First-principles data

r²SCAN+rVV10 gives single Ca atom on free-standing graphene with a six-atom vacancy (one ring removed) whose 6 edge atoms are each terminated by one F (adsorption geometry, 72-atom sheet under periodic boundary conditions) a work function of the atom-bearing side of 2.84 eV.
r²SCAN+rVV10//rev-vdW-DF2 gives the reaction AlCl3* → AlCl2* + Cl* on Al-terminated Al3Ta(110) precovered with 8.6 CH3O per nm² (1.4 nm² cell) (remark: the same calculation in rev-vdW-DF2 missed its lab check on clean surfaces' barriers; the saddle has no imaginary mode on a rigid slab; the surface itself rearranges; counts from the reactant's rearranged layer; the top may be too high, as its layer is in a higher form than the reactant's; it binds differently on the clean surface) a transition-state energy relative to that on the clean surface, both referenced to the gas phase of 2.58 eV.
DD-r²SCAN gives a substitutional O impurity at the C site neighboring a Si-on-C antisite (OC–SiC) in 4H-SiC (most stable geometry for each charge state) (remark: not checked against measurements) a minimum principal component of the elastic dipole tensor for q = 0 (positive = expansive) of 8.8 eV, an intermediate principal elastic dipole component, charge 0 (sign convention: positive = expansive) of 25.3 eV and a maximum eigenvalue of the elastic dipole tensor Pij for q = 0 (positive = expansive) of 41.1 eV.
DD-PBE0 predicts that interstitial H in amorphous In-Ti oxide (In:Ti = 5:1) (remark: a learned potential made the glass; not checked against measurements; single trapped electrons weren't searched, and may be lower in hybrids; some of its traps are shallow in r2SCAN, and may ionise in a larger cell) has a SD of the (+1/-1) CTL over sites of 0.21 eV and a σ of ε(+1/-1) over sites, after any downhill hop at each charge of 0.20 eV.
r²SCAN ΔSCF gives a Ga atom (with a share of the trapped electrons; neighbours O at 1.84, 1.91 and 1.91 Å; nearest metal In at 2.64 Å; 1.71 Å from the defect) at an O vacancy with one H 2.2 Å away (charge -1; as H on metal; the missing O was bonded to 1 In, 1 Ga and 1 Zn; the metals nearest to the vacant site are In at 1.6 Å, Ga at 1.7 Å, Zn at 2.5 Å, Zn at 2.7 Å and Ga at 3.7 Å) in amorphous InGaZnO4 (remark: not checked against measurements; a learned potential made the glass; metals trap two of the electrons, and in HSE06 such forms are almost never as stable as charge +1; without the cell's charged background, about 0.2 eV higher per unit of positive charge) a core-electron binding energy shift ΔCEBE of Ga 2p from the Ga mean in the defect-free film of -0.14 eV.
r2SCAN meta-GGA predicts that vacancy-mediated migration of Ga in WC (P-6m2) (replacing tungsten, with a tungsten-site vacancy as its partner) (remark: this method missed its lab check) has an Ea for diffusion at constant cv of 2.52 eV.
ωB97M-V//r²SCAN+rVV10 predicts that the ligand transfer F* + PCl3 → Cl* + PFCl2, which hands Cl to a top Hf atom (originally bonded to 5 F and 3 O) on fluorinated m-HfO2(-111) with 18.3 F/nm² (1.31 nm² slab cell) (remark: r2SCAN+rVV10 missed its lab check on barriers; a lower path may exist; other bonds change too; the product has a lower form; the starting site has a lower form; the surface is metastable, as it has a lower form) has an effective barrier including desorption, defined as the largest rise from any state to a later state of 1.56 eV.
r²SCAN+rVV10 predicts that the band of the antisymmetric deformation of CH3 bonded to C (2 modes per cell) at the reacting site after the step Si-H* + Si(nPr)Cl3 → Si-Si(nPr)Cl2* + HCl on hydrogen-terminated silicon (100)-(2×1) with one hydrogen atom at each end of every dimer (1.2 nm² per periodic cell) (remark: not checked against measurements; the product may have lower forms) has an infrared band strength per cell for out-of-plane polarisation of 5.4 km/mol.
r²SCAN+rVV10 predicts that monoclinic (P21/c) ZrO2 with Mg on 6.25% of the cation sites and W on 6.25% of the cation sites (stress-free, one quasi-random Zr28Mg2W2O64 cell) has a β angle of 99.0 degrees and a volume per cation of 34.62 Å^3.
ωB97M-V//r²SCAN+rVV10 predicts that the reaction O-AlMeCl* + OH → O-AlMe(OH)* + Cl (ligand's substitution by a radical; following O-H* + AlMe2Cl → O-AlMeCl* + CH4; the grafted Al is bonded to one O and one OH of the surface) on silanol-terminated SiO2(101) in the α-cristobalite structure, αOH = 4.9 OH/nm² (single silanols only) (in-plane supercell area 1.63 nm²) (remark: not checked against measurements) has an energy change on going from the separated reactants to the separated products of -0.57 eV, an E(adsorbed products) − E(separated reactants), before desorption of -0.93 eV and a ΔE_des of the gaseous product of 0.36 eV.
TASK predicts that an N vacancy near the interface of Si3N4 on polar GaN surfaces (at a depth of 1.4 Å in GaN, measured from interface 1 between its Ga face (0001) and Si3N4) (remark: one site in one model; the same calculation in HSE06 missed its lab check) has a (+1/0) charge transition level above the VBM of GaN of 2.60 eV.
r2SCAN meta-GGA gives an In atom (bonded to 5 O and 1 H; to 5 O without the defect; 1.92 Å from the defect) at interstitial H (charge -1; as H on metal; nearest metals In at 1.8 Å, In at 1.9 Å, Zn at 2.9 Å, In at 3.0 Å and In at 3.2 Å) in amorphous In-Zn mixed oxide with a molar In-to-Zn ratio of 2:1 (remark: such values missed their lab check, which had only other elements; a learned potential made the glass; usually not the lowest form at this charge) a C_Q(¹¹⁵In) of -119 MHz and a quadrupole asymmetry parameter η of 0.63.
HISS predicts that an O vacancy plus 2 F close to the interface between Al2O3 and 4H-polytype SiC(0001) (0.8 Å into the a-Al2O3 from interface 1, (0001) Si face of 4H-SiC in contact with Al2O3) (remark: one site in one model; shallow levels aren't counted; includes a wider rearrangement of the stack) has an energetically favored charge state across the whole 4H-SiC bandgap of 0.00 e.
LAK on r²SCAN geometries predicts that an In atom (bonded to 6 O; 3.01 Å from the defect) at an O vacancy with one H 4.3 Å away (charge -1; as H on metal; the missing O was bonded to 2 In and 1 Ga; the metals nearest to the vacant site are In at 1.8 Å, In at 2.0 Å, In at 2.2 Å, In at 2.3 Å and In at 3.8 Å) in amorphous In-Ga mixed oxide with a molar In-to-Ga ratio of 2:1 (remark: such values missed their lab check, which had only other elements; a learned potential made the glass; it may ionize in a larger cell; metals trap two of the electrons, and in HSE06 such forms are almost never as stable as charge +1) has a C_Q(¹¹⁵In) of -235 MHz.
r2SCAN meta-GGA gives B trapped at a vacancy of Sc in ScAl (Pm-3m) (B next to 4 Al and 3 Sc, including the vacancy's formation, B taken from α-rhombohedral B, removed Sc referred to the pure element) (remark: not checked against measurements; a site further from the vacancy may bind it more) an E_sol (no ZPE) of 2.66 eV.
r2SCAN meta-GGA gives an O atom (bonded to 3 In; 3.77 Å from the defect) at an O vacancy holding two H (charge 0; as two H on metals; the missing O was bonded to 3 In and 1 Ga; nearest metals In at 2.1 Å, Ga at 2.2 Å, In at 2.4 Å, In at 2.4 Å and Ga at 3.7 Å) in amorphous indium gallium zinc oxide with an atomic ratio of In:Ga:Zn = 3:2:1 (remark: such values missed their lab check; a learned potential made the glass) a ¹⁷O NMR quadrupolar coupling parameter C_Q of 2.43 MHz and a quadrupole asymmetry parameter η of 0.45.